* Ti3NbCo4Cu2 in Amm2, no. 38: HSE06 hybrid DFT density of states within about 0.4 eV of the Fermi level 0.400 states/eV per atom
* Hf2SeTe3 in Pm, sheet, 3 layers: r2SCAN+D3(BJ) mean distance to the nearest neighbour 2.775 Å, height between the outermost atoms 16.97 Å, mean spacing of the layers 6.702 Å
* TiCu2Ga in Fm-3m, no. 225: WC density of states within about 0.2 eV of the Fermi level 0.414 states/eV per atom, mean Fermi velocity 5.056 10⁵ m/s
* HfZr2TiS8 in P3m1, In substituting for Ti, 1 in 4: rVV10 theoretical widest gap near the Fermi level 0.370 eV, theoretical gap between filled and empty levels 0.000 eV